{"compound": "gallium antimonide", "space_group": "F-43m", "system": "knocked-on gallium atom, E_PKA = 6.31 eV, single run, coordination 4 Sb, 144-atom box, 0 K, recoil angle ≈3° to [-1-1-1] and 68° to a PKA-to-neighbor bond vector, impact parameter b = 2.3 Å for Sb 4.5 Å ahead", "method": "r2SCAN molecular dynamics", "time of maximum E_pot [fs]": 252.8, "distance between the recoiling atom and its original site at the time of maximum PE [Å]": 4.21, "minimum Ga–Ga distance reached in the cell [Å]": 2.68, "minimum Ga–Sb pair separation r_min attained in the simulation box [Å]": 2.47, "minimum Sb–Sb distance reached in the cell [Å]": 3.44}
{"compound": "InGaAs2", "system": "knocked-on gallium atom, CuAu-ordered zinc blende, PKA bonded to 4 As, 144-atom supercell, 0 K, recoil ≈3° off [100], 51° from the nearest bond direction, impact parameter 1.9 Å to the As atom 4.5 Å ahead, single trajectory at E_PKA = 17.2 eV", "method": "r2SCAN molecular dynamics", "time of maximum E_pot [fs]": 193.7, "distance between the recoiling atom and its original site at the time of maximum PE [Å]": 4.73, "minimum As–As distance reached in the cell [Å]": 2.97, "minimum As–Ga pair separation r_min attained in the simulation box [Å]": 2.02, "minimum As–In pair separation r_min attained in the simulation box [Å]": 2.28, "minimum Ga–Ga distance reached in the cell [Å]": 1.95}
{"compound": "magnesium oxide", "space_group": "Fm-3m", "system": "knocked-on magnesium atom, E_recoil = 74 eV, single run, T = 0 K, N = 184 atoms, CN = 6 (O), PKA direction [-1 -0.88 -0.23], 42° off the PKA→O bond vector, impact parameter b = 0.6 Å to Mg 2.9 Å ahead", "method": "r2SCAN molecular dynamics", "time of maximum E_pot [fs]": 45.8, "distance between the recoiling atom and its original site at the time of maximum PE [Å]": 3.38, "minimum Mg–Mg distance reached in the cell [Å]": 1.12, "minimum Mg–O pair separation r_min attained in the simulation box [Å]": 1.21, "minimum O–O distance reached in the cell [Å]": 1.71}
{"compound": "aluminium fluoride", "system": "knocked-on fluorine atom, 176-atom α-AlF3 supercell at 0 K, 2-fold Al-coordinated recoil atom, direction ≈ [0001] + 3°, 54° to the nearest bond, b = 0.8 Å for the F atom 4.1 Å ahead, one trajectory, T_recoil = 15.7 eV", "method": "r2SCAN molecular dynamics", "time of maximum E_pot [fs]": 49.9, "distance between the recoiling atom and its original site at the time of maximum PE [Å]": 2.91, "minimum Al–Al distance reached in the cell [Å]": 3.09, "minimum Al–F pair separation r_min attained in the simulation box [Å]": 1.49, "minimum F–F distance reached in the cell [Å]": 1.75}
{"compound": "IGZO", "system": "knocked-on oxygen atom, layered, Ga/Zn-ordered structure, axes b < a < c, bonded to 3 In and 1 Zn, 182-atom cell at 0 K, kicked along [0.54 -0.85 1], 38° from pointing at a bonded neighbour, on a line that passes 0.7 Å from the O atom 4.7 Å ahead, one trajectory after a recoil of 18.8 eV", "method": "r2SCAN molecular dynamics", "remark": "may be off, as a trajectory didn't conserve energy well", "time of maximum E_pot [fs]": 37.5, "distance between the recoiling atom and its original site at the time of maximum PE [Å]": 3.28, "minimum Ga–Ga distance reached in the cell [Å]": 2.80, "minimum Ga–In pair separation r_min attained in the simulation box [Å]": 3.03, "minimum Ga–O pair separation r_min attained in the simulation box [Å]": 1.55, "minimum Ga–Zn pair separation r_min attained in the simulation box [Å]": 2.76}